First-principles data

| Compound | Symmetry | System | Functional | Remark | Result |
|---|---|---|---|---|---|
| beta-NaFeO2-type cadmium germanium nitride | - | 300 K | r²SCAN | - | frequency ω at which the normalized cumulative κ_L of 100 nm grains reaches 50% 74 cm^-1; frequency ω at which the normalized cumulative κ_L of 100 nm grains reaches 90% 224 cm^-1 |
| MoTe2O7 | P21/c, no. 14 | - | r²SCAN | - | clamped-ion dielectric permittivity ε(∞) 4.39; ionic dielectric constant 11.7; refractive index 2.10; refractive index anisotropy (Δn) 0.137; sub-gap reflectivity R 0.125; electronic polarizability α_e 19.0 Å³ per formula unit |
| cubic STO | - | holes in the valence band | r²SCAN+SOC | - | absolute Seebeck coefficient S(T = 600 K) at doping level N = 1e+18 cm⁻³ 802 uV/K; absolute Seebeck coefficient S(T = 600 K) at doping level N = 1e+19 cm⁻³ 604 uV/K; absolute Seebeck coefficient S(T = 600 K) at doping level N = 1e+20 cm⁻³ 406 uV/K; absolute Seebeck coefficient S(T = 600 K) at doping level N = 1e+21 cm⁻³ 213 uV/K |
| Ba2BiVO6 | Cmc21, no. 36 | - | r²SCAN | - | mean onsite force constant of the barium atoms 101 N/m; mean onsite force constant of the bismuth atoms 232 N/m; mean onsite force constant of the vanadium atoms 806 N/m; mean onsite force constant of the oxygen atoms 185 N/m |
| lithium cobalt phosphate | C2/c, no. 15 | 600 K | r²SCAN+U | - | phononic part of the thermal conductivity 3.8 W m-1 K-1; isotopically pure lattice thermal conductivity 3.8 W m-1 K-1; phonon thermal conductivity κ_ph in grains of size 100 nm 3.3 W m-1 K-1; phononic thermal diffusivity 1.0 mm²/s; C_V per unit volume 3.71 MJ/(m³ K); heat-capacity-weighted relative anharmonic linewidth (% of phonon frequency) 7.6 |
| ordered ZnSe0.8S0.2 | R3m, no. 160 | holes in the valence band | HSE06+SOC | - | peak τ-scaled power factor σS²/τ at room temperature 3.8 ×10¹⁰ W/(m K² s); peak τ-scaled power factor σS²/τ at 600 K 14 ×10¹⁰ W/(m K² s); peak τ-scaled power factor σS²/τ at 900 K 31 ×10¹⁰ W/(m K² s) |
| BaSrMgTe3 | Pnma, no. 62 | - | r²SCAN+rVV10 | - | phonon free energy F_ph(50 K) 19 meV per atom; phonon free energy F_ph(100 K) 12 meV per atom; phonon free energy F_ph(200 K) -18 meV per atom; phonon free energy F_ph(298 K) -59 meV per atom; phonon free energy F_ph(600 K) -229 meV per atom; phonon free energy F_ph(1000 K) -514 meV per atom |
| CuInSe2 | P-4m2 | - | r²SCAN+SOC | The undoped crystal's own electrons and holes change the coefficient by 10 μV/K or more up to 10¹⁹ per cm³ at 300 K, up to 10²⁰ at 600 K and up to 10²⁰ at 900 K, and the second set's often at heavier doping and lower temperature too. Those values, of which some even have their sign reversed, hang on the gap, and on giving electrons and holes the same relaxation time. r2SCAN usually makes a gap too narrow | undoped Seebeck coefficient α at room temperature (scattering rate ∝ DOS) -21 uV/K; undoped Seebeck coefficient α at 600 K (scattering rate ∝ DOS) -21 uV/K; undoped Seebeck coefficient α at 900 K (scattering rate ∝ DOS) -22 uV/K |